Computed values

crystal, symmetry, system, method, remark, ΔE_f [eV atom⁻¹]
Ac2ZnGe, Fm-3m, -, r2SCAN, -, -0.5
Ca₄SbB₃O₁₀, #8, -, MACE-MPA-0 (machine-learned potential), -, -2.8
ZrCoH₃, #63, FM state, r2SCAN, doubtful, -0.4
TiZrSi2O8, I-4, -, PBEsol, doubtful: it includes the strain energy of another functional's geometry, -3.0